Calculated properties

Q: What does DFT (LDA) give for Br substituting for Se (site 1 of 6) in a sheet of WMo4S4Se6 (1 in 12) (remark: doubtful)?
A: The net magnetic moment of the simulation cell (spin only) is 0.275 Bohr magnetons and the max. atomic spin moment m_s is 0.071 Bohr magnetons.

Task: estimate the HSE12 result for a (1 1 0)-oriented surface of full-Heusler SnNiRh2 (thickness t = 6.5 Å) (remark: doubtful).
Answer: electron work function 4.36 eV

Q: What does PET-OMat-S (machine-learned potential) give for Pb4Al4Pd3Ni [P-43m, no. 215]?
A: The cell volume per atom is 21.0 Å^3/atom.

Task: estimate the DFT-HSE06 result for a S-for-N substitution in Ga2MgGeN4 [I-42m, no. 121] (dopant: S, 5%).
Answer: calculated widest band gap in the vicinity of the Fermi level 3.129 eV and calculated energy separation between the highest filled and lowest empty states 0.000 eV